First-principles data

formula & space group & functional & elastic stiffness coefficient c$_{13}$ [GPa] & elastic stiffness coefficient c$_{33}$ [GPa] & elastic stiffness coefficient c$_{44}$ [GPa] & highest spin moment of any atom [μB] & VRH Poisson's ratio & longitudinal wave velocity of the polycrystalline aggregate [km/s] \\
\hline
Fe$_3$PtPd$_2$ & P4/mmm & DFT-PBE & 135.4 & 265.5 & 100.8 & 2.969 & 0.300 & 5.016 \\